Simulation summary

Q: What does r2SCAN+rVV10 give for the reaction MoCl5 → MoCl4* + Cl* on clean (111) facet of Cu (0.88 nm² periodic slab model)?
A: The Mo-Cl distance at the transition state (a bond that the reaction breaks) is 3.39 Å, the lower bound on the transition state's imaginary frequency is 41 cm-1 and the zero-point correction to the transition-state energy (relative to the separated reactants) is -0.01 eV.

Task: estimate the transition-state theory on ωB97M-V//r2SCAN+rVV10 result for the reaction Mo(CO)3(cht·H)* + H2 → Mo(CO)2(cht·H)(H2)* + CO on amorphous SiO2 with 4.1 OH per nm², carrying the product of O-H* + Mo(cht)(CO)3 → O-Mo(CO)3(cht·H)* (1.45 nm² cell, gas at 10 Pa) (remark: not checked against measurements; from a constrained structure, not a true saddle; one patch of a glass that a learned potential made; the slab has a lower form; with estimated vibrations).
Answer: log10 of the rate constant of the reaction from the adsorbed state in s⁻¹ (250 °C) 1.3